First-principles data

- SnInAg9Sb (P4mm): SevenNet-l3i5 (machine-learned potential) bulk modulus K 77 GPa
- Hf9W4Co (P63/mmc): PBE unit-cell parameter a 8.695 Å, unit-cell parameter c 8.454 Å
- Si4Ge3Sn (Cm), uniaxially strained by +2.4% along [010], zero transverse strain: PBE mean nearest-neighbour (NN) spacing 2.445 Å, shortest Ge–neighbor distance in the first coordination shell 2.406 Å, longest Ge–X distance (X = first-shell neighbor) 2.618 Å
- Ni2Ti2GeSi (P21/m), biaxial ε_∥ = -0.5%, (010) plane: PET-OMat-S (machine-learned potential) strain energy per atom 0.483 meV atom⁻¹, avg. in-plane stress (+ = tension) -1.095 GPa